With vdW-DF3-opt2, we obtain for lanthanum gold cadmium antimonide (LaAuCdSb2) (P3m1) a Hill-averaged shear modulus GH of 21.36 GPa, a Young's modulus E in the Hill approximation of 56.46 GPa, a single-crystal elastic constant C11 of 102.9 GPa, a single-crystal elastic constant C12 of 39.03 GPa, a single-crystal elastic constant C13 of 34.63 GPa and a single-crystal elastic constant C33 of 65.28 GPa.

With PET-OMAD-S (machine-learned potential), we obtain for CrVO4-type InPO4 (Cmcm) a Hill-averaged shear modulus GH of 52.80 GPa, a Young's modulus E in the Hill approximation of 132.6 GPa, a Poisson's ratio νH in the Hill approximation of 0.256, a polycrystalline longitudinal elastic wave velocity vl of 5.824 km s⁻¹, a transverse acoustic velocity vT in polycrystalline form of 3.337 km s⁻¹ and a Debye temperature ΘD from the average sound velocity of 478.8 K.

With PET-MAD-S 1.6 (machine-learned potential), we obtain for InGaAl2P2Sb2 (Pm) a Hill-averaged shear modulus GH of 31.59 GPa, a Young's modulus E in the Hill approximation of 80.46 GPa, a highest Γ-point phonon frequency of the simulation cell of 422.9 cm⁻¹, an energy relative to the composition-weighted average of GaAlPSb and InAlPSb in their Pmc21 forms of 11.34 meV/atom, a Poisson's ratio νH in the Hill approximation of 0.274 and an empirically estimated Vickers hardness of 4.770 GPa.

With HSE06+D3(BJ), we obtain for La3HF2Cl6 (Cm) a Hill-averaged shear modulus GH of 19.31 GPa, a Young's modulus E in the Hill approximation of 49.02 GPa, a highest Γ-point phonon frequency of the simulation cell of 1115 cm⁻¹, an energy relative to the composition-weighted average of LaHCl2 and LaFCl2 in their R3m forms of 0.286 meV/atom and a Poisson's ratio νH in the Hill approximation of 0.269.

With PET-OMat-S (machine-learned potential), we obtain for beryllium mercury sulfide (BeHg3S4) (P-43m) a Hill-averaged shear modulus GH of 23.10 GPa, a Young's modulus E in the Hill approximation of 61.08 GPa, a single-crystal elastic constant C11 of 76.49 GPa, a single-crystal elastic constant C12 of 47.75 GPa, a single-crystal elastic constant C44 of 31.75 GPa and a Poisson's ratio νH in the Hill approximation of 0.322.

Calculations on barium tantalum bismuth oxide (BaTaBiO6) (P312) with PET-MAD-S 1.6+D3(BJ) (machine-learned potential) yield a Hill-averaged shear modulus GH of 33.56 GPa, a Young's modulus E in the Hill approximation of 89.11 GPa, a single-crystal elastic constant C11 of 190.0 GPa, a single-crystal elastic constant C12 of 105.7 GPa, a single-crystal elastic constant C13 of 48.98 GPa and a single-crystal elastic constant C33 of 85.43 GPa.

With SevenNet-l3i5 (machine-learned potential), we obtain for HfZrTaNbGe2 (C2/c) a Hill-averaged shear modulus GH of 47.22 GPa, a Young's modulus E in the Hill approximation of 127.8 GPa, a highest Γ-point phonon frequency of the simulation cell of 248.3 cm⁻¹, an energy relative to the composition-weighted average of Zr2TaNbGe2 and Hf2TaNbGe2 in their Immm forms of 0.002 meV/atom, a Poisson's ratio νH in the Hill approximation of 0.353 and a polycrystalline longitudinal elastic wave velocity vl of 4.496 km s⁻¹.

Calculations on In4Sn2TeS (I-4) with PET-MAD-S 1.6 (machine-learned potential) yield a Hill-averaged shear modulus GH of 17.83 GPa, a Young's modulus E in the Hill approximation of 46.55 GPa, a single-crystal elastic constant C11 of 53.43 GPa, a single-crystal elastic constant C12 of 32.21 GPa, a single-crystal elastic constant C13 of 32.53 GPa and a single-crystal elastic constant C33 of 57.45 GPa.